DFT results

At the GW (G0W0@r2SCAN) level, Sr2HgAsSb (Cmc21) (+1% biaxial strain in the (001) plane) shows a calculated min. direct gap of 0.406 eV. According to HSE06 hybrid DFT, the barium molybdenum oxide Ba<sub>3</sub>MoO<sub>6</sub> (C2/m) (+4.5% shear strain between [100] and [010]) has a calculated min. direct gap of 3.727 eV, a m<sub>h</sub>* (harmonic average over directions) of 1.755 m_e, an elastic strain energy of 0.993 meV per atom and a shear stress τ of 0.507 GPa.